When Ta₂O₅ (Cmmm) is calculated with LDA, the hole eff. mass (directional harmonic avg.) is 2.101 m_e.
When La₃TiAl₂O₉ (P4/mmm) (+3% (001) biaxial strain, out-of-plane dimension fixed) is calculated with PBEsol, the magnetic moment is 0.05 μB/atom.
When TiNiSi (F-43m) (+1.6% uniaxial strain along [111], other dimensions held) is calculated with PBE (remark: without LO-TO splitting), the highest-frequency Γ mode without LO–TO splitting is 322 cm-1.
We ran LAK on TaW (Cmmm) (under biaxial strain of +2.4% in the (001) plane) and found that its cell volume per atom is 18.0 Å^3/atom.
We ran PBE+U on Na₅CoF₈ (R-3m) and found that its cell volume per atom is 14.8 Å^3/atom.
We ran MACE-MPA-0 (machine-learned potential) on Ta₃AlC₂ (P6₃/mmc) (+3% [0001] uniaxial strain, lateral dimensions fixed) and found that its strain energy is 13.00 meV/atom and its tension-positive uniaxial stress is 10.19 GPa.
We ran PBEsol on WC-type TaN and found that its electronic DOS in a window of about ±0.2 eV centered on the Fermi energy is 0.036 states/eV per atom, its arithmetic mean of the Voigt and Reuss shear moduli is 256.7 GPa, its Hill-averaged Young's modulus is 624.2 GPa, its elastic tensor component C11 is 677.7 GPa, its elastic tensor component C12 is 220.5 GPa and its elastic tensor component C13 is 159.4 GPa. As measured, TaN (ε, P-62m) has a Young's modulus of 575.65 GPa (293 K).
When ScInN₂ (R-3m) is calculated with optB88-vdW (remark: without LO-TO splitting), the highest-frequency Γ mode without LO–TO splitting is 572 cm-1.
We ran PBEsol on CsPbCl₂Br perovskite (P4/mmm) (remark: doubtful) and found that its average electronic part of the relative permittivity is 3.921 and its directionally averaged long-wavelength refractive index is 1.980.
When Hf3VC2N2 (R3m) is calculated with PET-OMAD-S (machine-learned potential), the elastic tensor component C44 is 185.0 GPa, the Poisson's ratio (Voigt–Reuss–Hill average) is 0.230, the aggregate compressional wave velocity V_P is 6.218 km/s, the isotropic aggregate V_S is 3.682 km/s and the Debye temperature from elastic constants is 545.4 K.
When PdCuAuIn (F-43m) (pressure: 5 GPa) is calculated with LDA, the electronic DOS in a window of about ±0.2 eV centered on the Fermi energy is 0.313 states/eV per atom and the average Fermi velocity is 11.53 10⁵ m/s.
We ran PBEsol on SnPb4SSe4 (C2/m) and found that its E_f is -0.52 eV atom⁻¹.